Calculated properties

crystal	space group	case	theory	remark	result
wurtzite AlN	-	antimony incorporated on the nitrogen sublattice, spin magnetic moments of 0 and 1 μB in charge states +6 and +5, respectively	DD-r²SCAN	one charge is never the lowest (negative U); an unsure charge correction; such values missed their lab check	vertical optical emission energy, conduction band to defect, charge +6 before capture 4.18 eV; E$_{opt}$ (vertical), electron photoionization to the conduction band from charge +5 6.47 eV; vertical photoluminescence energy for hole capture at charge +5 0.18 eV; vertical absorption energy for exciting a valence band electron to the defect at charge +6 2.46 eV
HfZrO$_{4}$	Pc, No. 7	nitrogen incorporated on the oxygen sublattice, 2Hf+1Zr-coordinated O site (mean 2.11 Å), net spin polarization 1 μB in the +2 charge state and 0 μB in the +1 charge state, +1 state taken in its metastable configuration	r2SCAN	such energies were too low in their lab check	vertical optical emission energy, conduction band to defect, charge +2 before capture 1.95 eV; E$_{opt}$ (vertical), electron photoionization to the conduction band from charge +1 4.27 eV
m-HfO$_{2}$	-	pair made of silicon incorporated on the hafnium sublattice and carbon incorporated on the oxygen sublattice, O site with 3 Hf ligands, mean bond length 2.08 Å, net spin moment 1 μB when the charge is +3 and 0 μB when it is +2	HSE06	it has rearranged away from the named sites; such energies were too low in their lab check	vertical optical emission energy, conduction band to defect, charge +3 before capture 1.67 eV; E$_{opt}$ (vertical), electron photoionization to the conduction band from charge +2 4.52 eV
cubic Y$_{2}$O$_{3}$	-	aluminum incorporated on the yttrium sublattice, Y site with 6 O ligands, mean bond length 2.28 Å, net spin moment 0 μB when the charge is 0 and 1 μB when it is -1	r2SCAN	the host also self-traps holes; such energies were too low in their lab check	vertical photoluminescence energy for hole capture at charge -1 3.29 eV
α-Al$_{2}$O$_{3}$	R$\bar{3}$c, No. 167	lithium incorporated on the aluminum sublattice, spin magnetic moments of 2 and 1 μB in charge states +2 and +1, respectively	HSE06	such energies were too low in their lab check	vertical optical emission energy, conduction band to defect, charge +2 before capture 6.43 eV; vertical absorption energy for exciting a valence band electron to the defect at charge +2 1.68 eV
diamond cubic Si	Fd$\bar{3}$m, No. 227	pair made of a substitutional selenium atom and a substitutional germanium atom, spin magnetic moments of 1 and 0 μB in charge states +1 and 0, respectively	HSE06	such energies were too low in their lab check	vertical optical emission energy, conduction band to defect, charge +1 before capture 0.20 eV; E$_{opt}$ (vertical), electron photoionization to the conduction band from charge 0 0.24 eV; vertical photoluminescence energy for hole capture at charge 0 0.90 eV; vertical absorption energy for exciting a valence band electron to the defect at charge +1 0.94 eV
cubic GaAs	-	interstitial iron, spin-polarized, total moment 4 μB at charge state +2 and 3 μB at charge state +1, not the lowest-energy structure but a metastable one at charge state +2	DD-r²SCAN	one charge would lose its carrier to a band; such values missed their lab check	vertical optical emission energy, conduction band to defect, charge +2 before capture 1.27 eV; vertical absorption energy for exciting a valence band electron to the defect at charge +2 0.08 eV
β-Ga$_{2}$O$_{3}$	C2/m, No. 12	pair made of a gallium vacancy defect and sulfur incorporated on the oxygen sublattice, on the 4-fold O-coordinated Ga site (mean Ga–O 1.84 Å) and the 4-fold Ga-coordinated O site (mean O–Ga 2.01 Å), magnetic moment 1 μB in the +2 charge state and 0 μB in the +1 state, metastable configuration for charges +2 and +1	DD-r²SCAN	it has rearranged away from the named sites; one charge is never the lowest (negative U); the same atoms are lower as another defect; the host also self-traps holes; such values missed their lab check	vertical photoluminescence energy for hole capture at charge +1 1.08 eV; vertical absorption energy for exciting a valence band electron to the defect at charge +2 3.81 eV
A-La$_{2}$O$_{3}$	-	carbon incorporated on the oxygen sublattice, spin-polarized, total moment 1 μB at charge state +1 and 2 μB at charge state 0, not the lowest-energy structure but a metastable one at charge state +1	DD-r²SCAN	one charge is never the lowest (negative U); a lower electronic state was found; such values missed their lab check	vertical optical emission energy, conduction band to defect, charge +1 before capture 2.93 eV; E$_{opt}$ (vertical), electron photoionization to the conduction band from charge 0 4.51 eV
rutile GeO$_{2}$	-	iron incorporated on the germanium sublattice, spin-polarized, total moment 2 μB at charge state 0 and 3 μB at charge state -1, not the lowest-energy structure but a metastable one at charge state -1	HISS	a lower electronic state was found; such values missed their lab check	vertical optical emission energy, conduction band to defect, charge 0 before capture 1.82 eV; E$_{opt}$ (vertical), electron photoionization to the conduction band from charge -1 4.24 eV; vertical photoluminescence energy for hole capture at charge -1 0.80 eV; vertical absorption energy for exciting a valence band electron to the defect at charge 0 3.22 eV
m-ZrO$_{2}$	-	nitrogen incorporated on the oxygen sublattice, O sublattice position coordinated by 3 Zr atoms, mean separation 2.09 Å, total spin magnetization 1 μB (charge state 0), 0 μB (charge state -1), metastable state of the -1 defect	DD-r²SCAN	one charge is never the lowest (negative U); such values missed their lab check	vertical optical emission energy, conduction band to defect, charge 0 before capture 2.31 eV; E$_{opt}$ (vertical), electron photoionization to the conduction band from charge -1 4.69 eV
bixbyite In$_{2}$O$_{3}$	-	pair made of an indium vacancy defect and titanium incorporated on the indium sublattice, first In site 6-coordinate by O, mean 2.18 Å, second In site 6-coordinate by O, mean 2.19 Å, spin-only moments 2 μB (charge +2) and 1 μB (charge +1)	DD-r²SCAN	the same atoms are lower as another defect; the host also self-traps holes; such values missed their lab check	vertical photoluminescence energy for hole capture at charge +1 0.07 eV; vertical absorption energy for exciting a valence band electron to the defect at charge +2 2.29 eV
4H-SiC	P6$_{3}$mc, No. 186	pair made of a silicon vacancy defect and germanium incorporated on the silicon sublattice, hh configuration (hexagonal Si site + hexagonal Si site), total magnetic moment 3 μB for q = -1 and 2 μB for q = -2, metastable configuration for q = -2	r2SCAN	the spin is unsure; the pair isn't bound at some charges; such energies were too low in their lab check	vertical optical emission energy, conduction band to defect, charge -1 before capture 0.25 eV; E$_{opt}$ (vertical), electron photoionization to the conduction band from charge -2 0.86 eV; vertical photoluminescence energy for hole capture at charge -2 1.75 eV; vertical absorption energy for exciting a valence band electron to the defect at charge -1 2.36 eV
C	Fd-3m	Tc on C's site, net spin 1 μB at charge 0 and 0 μB at charge -1	r2SCAN	such energies were too low in their lab check	vertical optical emission energy, conduction band to defect, charge 0 before capture 1.89 eV; E$_{opt}$ (vertical), electron photoionization to the conduction band from charge -1 1.95 eV; vertical photoluminescence energy for hole capture at charge -1 2.41 eV; vertical absorption energy for exciting a valence band electron to the defect at charge 0 2.47 eV
anatase TiO$_{2}$	-	chromium incorporated on the titanium sublattice, spin magnetic moments of 1 and 2 μB in charge states +1 and 0, respectively	HSE06	the host also self-traps holes; such energies were too low in their lab check	vertical photoluminescence energy for hole capture at charge 0 0.18 eV; vertical absorption energy for exciting a valence band electron to the defect at charge +1 2.54 eV
beta-Si3N4	P63/m	Al on Si's site next to Si on N's site, on the N site with 3 Si neighbours at a mean 1.73 Å, net spin 1 μB at charge +1 and 0 μB at charge 0	r2SCAN	one charge is never the lowest (negative U); the pair isn't bound at some charges; such energies were too low in their lab check	vertical optical emission energy, conduction band to defect, charge +1 before capture 2.71 eV; E$_{opt}$ (vertical), electron photoionization to the conduction band from charge 0 4.59 eV; vertical photoluminescence energy for hole capture at charge 0 0.39 eV; vertical absorption energy for exciting a valence band electron to the defect at charge +1 2.28 eV
wurtzite GaN	-	interstitial iron, spin magnetic moments of 5 and 4 μB in charge states +3 and +2, respectively	HISS	such values missed their lab check	vertical optical emission energy, conduction band to defect, charge +3 before capture 3.31 eV; vertical absorption energy for exciting a valence band electron to the defect at charge +3 0.75 eV
InGaZnO$_{4}$	P2/m, No. 10	pair made of a gallium vacancy defect and hafnium incorporated on the indium sublattice, cations ordered, In site, first shell of 6 O with mean distance 2.19 Å, m$_{tot}$ = 1 μB at q = -1 and 0 μB at q = -2	r2SCAN	such energies were too low in their lab check	vertical optical emission energy, conduction band to defect, charge -1 before capture 0.63 eV; E$_{opt}$ (vertical), electron photoionization to the conduction band from charge -2 1.53 eV; vertical photoluminescence energy for hole capture at charge -2 0.26 eV; vertical absorption energy for exciting a valence band electron to the defect at charge -1 1.16 eV
zinc-blende CdTe	F-43m	Ru on Cd's site, net spin 4 μB at charge 0 and 3 μB at charge -1	HISS	such values missed their lab check	vertical optical emission energy, conduction band to defect, charge 0 before capture 0.39 eV; E$_{opt}$ (vertical), electron photoionization to the conduction band from charge -1 0.67 eV; vertical photoluminescence energy for hole capture at charge -1 1.18 eV; vertical absorption energy for exciting a valence band electron to the defect at charge 0 1.46 eV
zinc-blende GaP	F-43m	Cl on P's site, net spin 0 μB at charge +2 and 1 μB at charge +1	DD-r²SCAN	one charge is never the lowest (negative U); such values missed their lab check	vertical optical emission energy, conduction band to defect, charge +2 before capture 0.64 eV; E$_{opt}$ (vertical), electron photoionization to the conduction band from charge +1 0.75 eV; vertical photoluminescence energy for hole capture at charge +1 1.60 eV; vertical absorption energy for exciting a valence band electron to the defect at charge +2 1.72 eV
c-BN	-	iron incorporated on the boron sublattice, spin-polarized, total moment 4 μB at charge state +1 and 5 μB at charge state 0, not the lowest-energy structure but a metastable one at charge state +1	HISS	a lower electronic state was found; such values missed their lab check	vertical optical emission energy, conduction band to defect, charge +1 before capture 5.64 eV; E$_{opt}$ (vertical), electron photoionization to the conduction band from charge 0 6.55 eV; vertical photoluminescence energy for hole capture at charge 0 0.10 eV; vertical absorption energy for exciting a valence band electron to the defect at charge +1 1.01 eV
sphalerite ZnTe	-	antimony incorporated on the zinc sublattice, spin magnetic moments of 1 and 0 μB in charge states +2 and +1, respectively	r2SCAN	one charge would lose its carrier to a band; such energies were too low in their lab check	vertical optical emission energy, conduction band to defect, charge +2 before capture 1.77 eV
alpha-quartz SiO$_{2}$	-	pair made of sulfur incorporated on the oxygen sublattice and fluorine incorporated on the oxygen sublattice, spin-polarized, total moment 1 μB at charge state 0 and 0 μB at charge state -1, not the lowest-energy structure but a metastable one at charge state -1	HSE06	one charge is never the lowest (negative U); such energies were too low in their lab check	vertical optical emission energy, conduction band to defect, charge 0 before capture 0.42 eV; E$_{opt}$ (vertical), electron photoionization to the conduction band from charge -1 4.77 eV; vertical photoluminescence energy for hole capture at charge -1 3.05 eV; vertical absorption energy for exciting a valence band electron to the defect at charge 0 7.40 eV